First-principles data

Crystal, Symmetry, Case, Theory, Remark, Result
(110)-oriented Zr4NbPd3 surface, P4/mmm, 7.2 Å film, HSEsol, -, density of states within about 0.2 eV of the Fermi level 0.987 states/eV per atom
SnGe2Si5, P3m1, "neutral Sn vacancy (next to 3 Ge and 1 Si), 48-atom cell", GFN1-xTB (tight binding), -, density of states within about 0.4 eV of the Fermi level 0.209 states/eV per atom
Pt12SiGe3, P-42m, -, DFT-PBEsol, -, energy of formation -0.38 eV/atom
CaMgGa2, P4/mmm, "aluminum substitutional on magnesium (Al_{Mg}), 1 in 8", HSEsol, -, density of states within about 0.4 eV of the Fermi level 0.284 states/eV per atom
NiCu5, Amm2, "(010) surface, 6.3 Å film", r²SCAN+rVV10, doubtful: it includes the strain energy of another functional's geometry, surface energy 2.23 J/m2
Rb4PtAs2, R-3m, "tellurium substitutional on arsenic (Te_{As}), 1 in 8", rev-vdW-DF2, doubtful: it includes the strain energy of another functional's geometry, substitution energy -1.19 eV
Ca2CdAsBi, Cmc21, -, DFT-PBEsol, doubtful: the gap is so narrow that the bands may be inverted, hole mass (harmonic mean over directions) 0.092 m_e
(100)-oriented BaPt2Al2 surface, P4/nmm, 11.1 Å film, PBEsol+SOC, -, work function 3.38 eV
Ir5Co, Pm, -, DFT-PBEsol, -, lattice constant a 2.706 Å; lattice constant b 4.330 Å; lattice constant c 7.095 Å; density 20.75 g/cm³; mean distance to the nearest neighbour 2.640 Å; mean distance from Co to its 12 nearest neighbours 2.658 Å
RuAl5, I4/mcm, "Pd substituting for Ru, 1 in 8", r²SCAN+D3(BJ)-ATM, -, density of states within about 0.4 eV of the Fermi level 0.379 states/eV per atom
LiUN2, I41/amd, "oxygen substitutional on nitrogen (O_{N}), 1 in 16", SevenNet-0 (machine-learned potential), -, substitution energy -2.49 eV
(010)-oriented Pt2NiCuAl6 surface, Cm, 4.1 Å film, DFT-HSE06, doubtful, density of states within about 0.2 eV of the Fermi level 0.363 states/eV per atom
Sn3ZnO4, Amm2, "sheet, 2 layers", r²SCAN+D3(BJ), doubtful, ionization energy 4.40 eV
MgLa2TiO6, C2/m, "nitrogen substitutional on oxygen (N_{O}) (5-fold site), 1 in 18", DD-r²SCANH, -, theoretical gap between filled and empty levels 2.767 eV; net spin moment of the cell 1 μB; largest spin moment on one atom 0.701 μB
La8GeP3Te4, R-3m, "I substituting for Te (site 1 of 2), 1 in 8", r²SCAN-L, doubtful: it includes the strain energy of another functional's geometry, substitution energy 0.73 eV
CaRh4P3, P4/mmm, "neutral P vacancy (8-fold site), 32-atom cell", DFT-PBEsol, -, density of states within about 0.4 eV of the Fermi level 0.350 states/eV per atom
Zr6Al2P, P31m, "neutral aluminum-on-phosphorus antisite defect (Al_{P}), 54-atom cell", DFT-r2SCAN, -, mean outward shift of the defect site's first shell of neighbours 0.060 Å; largest shift of a host atom 0.084 Å
Mg3Cu8In, Cm, "neutral copper-on-magnesium antisite defect (Cu_{Mg}) (next to 12 Cu, 1 In and 3 Mg), 36-atom cell, from the pure elements", DFT-r2SCAN, doubtful: it includes the strain energy of another functional's geometry, defect formation energy 0.89 eV
(100)-oriented Mg4Zr5 surface, I4/mmm, 14.1 Å film, HSE12s, -, theoretical band gap 0.00 eV
W3MoS5Te3, Pm, "neutral tellurium-site vacancy (V_{Te}) (site 2 of 3), 24-atom cell, from the pure elements", rVV10, -, defect formation energy 1.89 eV
(001)-oriented Ba2ScO4 surface, I4/mmm, 13.2 Å film, OFR2, -, work function 4.03 eV
Ta2SnO6, C2/c, "iron substitutional on tantalum (Fe_{Ta}), 1 in 8", DFT-PBEsol, -, substitution energy 7.13 eV
paramontroseite VO2, -, "lead substitutional on vanadium (Pb_{V}), 12.5% Pb", HSEsol, -, net spin moment of the cell 5 μB; largest spin moment on one atom 0.907 μB
Bi2Sb2Se3Te3, -, "neutral antimony-on-tellurium antisite defect (Sb_{Te}) (3-fold site) in a sheet, 20-atom cell", DFT-r2SCAN, -, net spin moment of the cell 1 μB; largest spin moment on one atom 0.208 μB